Computed values

akimotoite (MgSiO3) (R-3), Co substituting for Mg, 1 in 8 by WC -> net magnetic moment of the simulation cell (spin only) 3 Bohr magnetons, maximum local spin moment 2.573 Bohr magnetons
BaRuSbO6 (P312), neutral H interstitial, 27-atom cell by DFT (r2SCAN) -> net magnetic moment of the simulation cell (spin only) 7.998 Bohr magnetons, maximum local spin moment 1.972 Bohr magnetons
Ba4CeMn3O12 (R-3m, no. 166), fluorine replacing oxygen (6-fold site), 1 in 36 by DFT-PBEsol (remark: not the ground state) -> net magnetic moment of the simulation cell (spin only) 26 Bohr magnetons, maximum local spin moment 2.303 Bohr magnetons
ordered In0.2Ga0.2Al0.6N (Cm, no. 8), neutral aluminum monovacancy (site 2 of 3), 30-atom cell by DFT (r2SCAN) -> net magnetic moment of the simulation cell (spin only) 3 Bohr magnetons, maximum local spin moment 0.584 Bohr magnetons
CsAgAu2Se2 (C2/m, no. 12), neutral selenium on the silver site, 36-atom cell by DFT (r2SCAN) -> net magnetic moment of the simulation cell (spin only) 0.915 Bohr magnetons, maximum local spin moment 0.268 Bohr magnetons
YCu2O4 (C2/c, no. 15), cadmium replacing copper, 1 in 8 by HSE12s -> net magnetic moment of the simulation cell (spin only) 3 Bohr magnetons, maximum local spin moment 0.787 Bohr magnetons
ordered AlP0.875As0.125 (Amm2, no. 38), mercury replacing aluminum (site 6 of 6), 1 in 16 by DFT (r2SCAN) (remark: doubtful) -> net magnetic moment of the simulation cell (spin only) 0.333 Bohr magnetons, maximum local spin moment 0.053 Bohr magnetons
Mg2AgInS4 (I-42m, no. 121), bismuth replacing magnesium, 1 in 10 by r2SCANh (remark: doubtful) -> net magnetic moment of the simulation cell (spin only) 1 Bohr magnetons
LaRuSbO6 (P312), Cr substituting for Ru, 1 in 6 by DFT (r2SCAN) -> net magnetic moment of the simulation cell (spin only) 14 Bohr magnetons, maximum local spin moment 2.570 Bohr magnetons
Sc2MnS4 (C2/m), Cu substituting for Mn, 1 in 4 by LC-ωPBE -> net magnetic moment of the simulation cell (spin only) 4 Bohr magnetons, maximum local spin moment 4.550 Bohr magnetons
AgNCO (Cmcm), Cr substituting for Ag, 12.5% Cr by mTASK -> net magnetic moment of the simulation cell (spin only) 5 Bohr magnetons, maximum local spin moment 4.254 Bohr magnetons
In6GaAlN8 (Pm), neutral In vacancy (site 4 of 6), 32-atom cell by DFT (r2SCAN) -> net magnetic moment of the simulation cell (spin only) 3 Bohr magnetons, maximum local spin moment 0.691 Bohr magnetons